Q: What does HSE06 give for Al₅In₂P₃As₄ (space group R3m)?
A: The theoretical band gap Eg is 1.48 eV.